Computed values

Task: estimate the ωB97M-V//ωB97X-D3(BJ) result for the gas-phase dissociation BBr3(py)⁻ → BBr2(py)⁻ + Br (py: pyridine) (remark: not checked against measurements).
Answer: dissociation energy at 0 K 3.51 eV

Task: estimate the DFT-HSE06 result for substitutional Sb on the Si site in beta-Si3N4 in P6_3/m (charge 0, spin 1/2, about Cs symmetry, nucleus: N with 2 Si at 1.67 to 1.70 Å and 1 Sb at 2.03 Å, 2.03 Å from the atom with the most spin, mean of 2 alike) (remark: this charge is never the stable one).
Answer: net p spin on the atom (in its PAW sphere) 0.144 electrons

Task: estimate the harmonic transition-state theory on r2SCAN+rVV10//rev-vdW-DF2 result for the reaction CHC* → CH* + C* on Al/Sc-terminated Al3Sc(111) precovered with 13.8 N per nm² (supercell area of 1.16 nm²) (remark: the same calculation in rev-vdW-DF2 missed its lab check on clean surfaces' barriers; the surface itself rearranges; the layer rearranges into a higher form than its reference, and a lower one may exist; an adsorbed state may be short-lived; an adsorbed atom has sunk below the surface; the layer has a lower arrangement that the search missed; the barrier may be too high, as the path starts above the reactants' lowest state; counts from the reactant's rearranged layer; the top may be too high, as its layer is in a higher form than the reactant's; the layer is metastable).
Answer: log10 of the backward rate constant in s⁻¹ (300 °C, per site at unit coverages) -5.7

Q: What does rev-vdW-DF2 give for RhCl(CO)2* dissociation into RhCl(CO)* and CO* on Cl-precovered Rh(111) (3.0 Cl/nm²) (supercell area of 1.01 nm²)?
A: The Rh-C distance in the transition state (breaking bond) is 2.25 Å, the magnitude of the transition state's imaginary frequency (rigid slab) is 68 cm-1, the net Bader charge on the adsorbate in the transition state is -0.56 e and the zero-point correction to the forward barrier is -0.03 eV.

Task: estimate the r2SCAN+rVV10 result for B at the CSL interface of Cu(111) with two graphene layers (most stable site, one solute atom per 0.66 nm², matched at 12:13 surface cells, rotated by 16.1°, graphene strained by -1.5% and -1.5%) (remark: an idealized interface, with no sites tried inside the graphene).
Answer: shortest B-Cu distance from the solute 1.91 Å, Bader charge of the B solute -0.27 e and Voronoi volume of the B solute 8.8 Å³

Q: What does PBEsol + Boltzmann transport with a constant relaxation time give for RbAu4In2 in I4/mcm (cell and coordinates from the r²SCAN meta-GGA) (remark: the same calculation in r2SCAN missed its lab check on Hall coefficients for a constant mean free path; the mean Hall coefficient's sign depends on the scattering that is assumed; so anisotropic that a polycrystal's value can lie far from the mean)?
A: The ordinary weak-field Hall coefficient at 295 K (negative if electron-like) (field along a) is -2.70 ×10⁻¹⁰ m³/C, the ordinary weak-field Hall coefficient at 295 K (negative if electron-like) (field along c) is 7.94 ×10⁻¹⁰ m³/C and the ordinary weak-field Hall coefficient at 295 K (negative if electron-like) (averaged over directions) is 0.846 ×10⁻¹⁰ m³/C.

Task: estimate the scalar-relativistic r2SCAN result for a single gas-phase pair of neutral Ar and Pd atoms (lowest-energy state found, μ > 0 for Pd(δ+) polarity).
Answer: dipole moment (1.2 Å apart) 1.96 D, dipole moment (1.3 Å apart) 1.92 D, dipole moment (1.4 Å apart) 1.76 D, dipole moment (1.5 Å apart) 1.51 D, dipole moment (1.6 Å apart) 1.23 D and dipole moment (1.8 Å apart) 0.66 D

Task: estimate the CCSD(T)//ωB97X-D3(BJ) result for the gas-phase dissociative electron attachment e⁻ + InMeCl → InMe⁻ + Cl (remark: not checked against measurements).
Answer: thermochemical threshold energy at 0 K 2.52 eV

Task: estimate the ωB97M-V//ωB97X-D3(BJ) result for the gas-phase dissociation ZnEt(NMe2)⁻ → Zn(NMe2) + C2H5⁻ (remark: not checked against measurements; the ion is at best metastable).
Answer: dissociation energy at 0 K 2.94 eV

Q: What does r2SCAN+rVV10 give for TaCl5 on clean Co(0001) (molecularly adsorbed at 1.19 per nm²)?
A: The net Bader charge on the adsorbate is -0.85 e, the work function change on adsorption is 0.39 eV and the magnitude of the adsorbate's Hirshfeld spin moment is 0.65 μB.

Q: What does RPBE give for interstitial H at the Σ7 (321)[-111] symmetric tilt grain boundary in CsCl-type NiAl (solute coverage of one atom per 0.92 nm²) (remark: not checked against measurements)?
A: The Rice-Wang change in the work of separation per solute atom (negative if embrittling) (solute at its most stable site on either fracture surface) is -0.70 eV.

Task: estimate the DFT-r2SCAN result for interstitial O in TiB2 in P6/mmm (under 1 bar each of H2O and H2, if no compound forms) (remark: not checked against measurements).
Answer: log10 of the solubility in O atoms per host atom (100 °C) -66.8, log10 of the solubility in O atoms per host atom (400 °C) -38.1 and log10 of the solubility in O atoms per host atom (800 °C) -24.7

Q: What does DFT-r2SCAN give for H migration by the interstitial mechanism in TiAl3 in I4/mmm (at the highest saddle for diffusion in three dimensions, H next to 3 Al)?
A: The Bader charge of H is -1.07 e and the Bader volume of H is 7.5 Å³.

Task: estimate the ωB97M-V//ωB97X-D3(BJ) result for the gas-phase dissociative electron attachment e⁻ + SiMe2(nPr) → SiMe2⁻ + nPr (remark: not checked against measurements).
Answer: thermochemical threshold energy at 0 K 2.07 eV

Task: estimate the ωB97X-D3(BJ) result for gaseous TaMeCl3⁻ (triplet, anion of: trichloro(methyl)tantalum) (remark: a ground state's spin is unsure).
Answer: zero-point energy 1.009 eV, lowest harmonic wavenumber 21 cm-1 and highest harmonic wavenumber 3054 cm-1

Q: What does DFT-PBEsol give for SrZn2 in Imma (r²SCAN meta-GGA geometry, axes labelled b, c, a from longest to shortest)?
A: The ballistic conductance per area (across the (111) plane) is 0.392 ×10¹⁵ S/m².

Q: What does ωB97M(2)//PBE0-D3(BJ) give for the gas-phase reaction GaI3 + H2S → GaI2(SH) + HI (remark: not checked against measurements)?
A: The reaction enthalpy at 298 K is 36.4 kJ/mol.

Q: What does DFT-HSE06 give for substitutional B on the O site in HfO2 in Pca2_1 (Wyckoff 4a site with 3 Hf + 1 O neighbours, mean distance 2.21 Å, chemical potentials set to the elemental phases) (remark: not checked against measurements)?
A: The formation energy with Fermi level at valence band top (charge +3) is -2.53 eV, the formation energy with Fermi level at valence band top (charge +2) is 1.33 eV, the formation energy with Fermi level at valence band top (charge +1) is 5.24 eV, the formation energy with Fermi level at valence band top (charge 0) is 9.35 eV, the formation energy with Fermi level at valence band top (charge -1) is 13.56 eV and the formation energy with Fermi level at valence band top (charge -3) is 22.89 eV.

Task: estimate the r2SCAN+rVV10 result for Si2Cl6 adsorbed on a full inhibitor layer of butanethiol (bound by BuSH → C4H9* + S* + ½ H2; 2.7 per nm²) on bare W(110) slab (surface cell area 1.48 nm²) (remark: not checked against measurements).
Answer: molecular adsorption energy (negative if bound) -0.66 eV

Task: estimate the r2SCAN+rVV10 result for the etch step (*O)3TiF + HF(g) → (*O)2TiF2···*OH (HF adding across the Ti-O back bond; Ti in place of the reacting Si atom) on α-cristobalite SiO2(101) surface with 4.9 single silanols/nm² (cell area 1.63 nm²) (remark: charges from the smooth valence density).
Answer: total Bader charge of the atoms that came from the gas (at the transition state) -0.03 e and total Bader charge of the atoms that came from the gas (with the products adsorbed) 0.04 e

Q: What does r2SCAN+rVV10 give for wurtzite Ga0.75Sc0.25N with 33.3% Al on the cation sublattice (stress-free, one Ga20Al16Sc12N48 SQS, most favourable unconstrained ferroelectric reversal path identified in a cell of 48 f.u.)?
A: The volume per cation site (at the transition state) is 23.62 Å³, the c/a ratio (at the transition state) is 1.563 and the calculated band gap (at the transition state) is 3.02 eV.

Task: estimate the optB88-vdW//rev-vdW-DF2 result for CH2C(O)CHC(CH2)O(ads) on Ru(10-15) (remark: the same calculation in rev-vdW-DF2 missed its lab check).
Answer: formation energy (against CH4(g), H2O(g) and H2(g)) 3.12 eV

Task: estimate the r2SCAN + SOC + Boltzmann transport with a constant mean free path result for MoSi2-type TaNi2 (cell and coordinates from the r²SCAN meta-GGA) (remark: the same calculation in r2SCAN missed its lab check; the lattice has imaginary phonons at 295 K in one or more functionals).
Answer: ordinary weak-field Hall coefficient at 295 K (negative if electron-like) (field along a) 0.772 ×10⁻¹⁰ m³/C, ordinary weak-field Hall coefficient at 295 K (negative if electron-like) (field along c) 1.26 ×10⁻¹⁰ m³/C and ordinary weak-field Hall coefficient at 295 K (negative if electron-like) (averaged over directions) 0.933 ×10⁻¹⁰ m³/C

Task: estimate the DFT-r2SCAN result for V_O in a-Ga-Zn-O (Ga:Zn = 5:1) (mean over samples, Fermi level at the conduction band minimum, against ½O2) (remark: a learned potential made the glass; not checked against measurements).
Answer: formation energy at the most stable site (charge +2) 3.15 eV and formation energy at the most stable site (charge 0) 2.93 eV